Computed values

crystal & case & functional & remark & result \\
\hline
SiO$_{2}$/Si$_{0.75}$Ge$_{0.25}$(110) strained to Si & Si dangling bond (backed by three Si, a centre of the Pb family) near the interface, located in Si$_{0.75}$Ge$_{0.25}$, interface 2 at a distance of 0.8 Å & HSE & one site in one model; this method failed its lab check on Si and SiC & Fermi level position above the Si$_{0.75}$Ge$_{0.25}$ VBM where the stable charge state changes between 0 and -1 0.85 eV; E$_{CBM}$(Si$_{0.75}$Ge$_{0.25}$) − ε(0/-1) 0.04 eV; thermodynamic transition level ε(0/-1) relative to the valence band maximum of amorphous SiO$_{2}$ 4.72 eV; E$_{C}$ − E$_{t}$ (0/-1, a-SiO$_{2}$) 2.75 eV \\
gas-phase dissociation n-C3F7⁺ → CF3CF2CF⁺ (rearranged) + F & parent molecule: heptafluoropropyl radical & ωB97M-V//ωB97X-D3(BJ) & not checked against measurements & dissociation energy at 0 K 4.77 eV \\
gas-phase dissociative electron attachment e⁻ + GaCp → Ga⁻ + Cp & - & PBE0-D3(BJ)//ωB97X-D3(BJ) & not checked against measurements; an atom's spin-orbit lowering may be too small & thermochemical reaction threshold ΔE(0 K) 3.27 eV \\
otherwise adsorbate-free Si(001)(2×1) & loss peak (mostly the Si-H stretch of SiH bonded to three Si) in the infrared difference spectrum (after less before, reacting groups only, field normal to the surface, 20 cm-1 line width) of the step H* + Cl* → HCl(g) (at neighbouring atoms of two dimers in one row (Si-H and Ge-Cl)), simulation cell of 2.4 nm² & r²SCAN+rVV10 & the product may have lower forms & harmonic frequency 2177 1/cm \\
amorphous GaZnO_x (Ga/Zn = 1/5) & O atom (bonded to 1 Ga and 3 Zn; 3.17 Å from the defect) at interstitial H (charge -1; as H on metal; nearest metals Zn at 1.6 Å, Zn at 1.7 Å, Zn at 2.2 Å, Zn at 2.8 Å and Zn at 3.2 Å) & r²SCAN & not checked against measurements; a learned potential made the glass; usually not the lowest form at this charge; includes a lasting rearrangement of the glass; without the cell's charged background, about 0.2 eV higher per unit of positive charge; with the core hole its sign may differ & initial-state contribution to the O 1s binding energy shift from the average over O atoms in the defect-free film 0.50 eV; change in the atom's initial-state O 1s binding energy on introducing the defect 0.01 eV \\
cassiterite (SnO$_{2}$) & Ga$_{\mathrm{Sn}}$, charge +1, spin 1, about C2v symmetry, nucleus: O with 2 Sn at 2.19 Å and 1 Ga at 2.21 Å, with the most spin, mean of 2 alike & HSE & - & oxygen-17 hyperfine interaction tensor eigenvalue closest to zero 40.1 MHz; ¹⁷O principal hyperfine coupling constant (middle by magnitude) 40.6 MHz; ¹⁷O principal hyperfine coupling constant (largest in magnitude) -159 MHz; core contribution to the ¹⁷O Fermi contact term 57.3 MHz \\
amorphous In-Ga-Zn oxide (In:Ga:Zn = 2:1:1) & Zn atom (bonded to 4 O; 3.41 Å from the defect) at an O vacancy holding two H (charge 0; as two H on metals; the missing O was bonded to 1 In, 1 Ga and 1 Zn; nearest metals Zn at 1.5 Å, Ga at 2.0 Å, In at 2.2 Å, Ga at 2.8 Å and Zn at 3.7 Å) & LAK on r²SCAN geometries & such values missed their lab check; a learned potential made the glass & C_Q (e²qQ/h) of ⁶⁷Zn -24.7 MHz \\
In-Ga-Zn oxide (amorphous, 5:1:6 metal atomic ratio) & Zn atom (bonded to 5 O at 1.98 to 2.45 Å), defect-free, melt-quenched sample 4 & LAK on r²SCAN geometries & such values missed their lab check; a learned potential made the glass; the sign means little, as η is near 1 & C_Q (e²qQ/h) of ⁶⁷Zn -22.9 MHz \\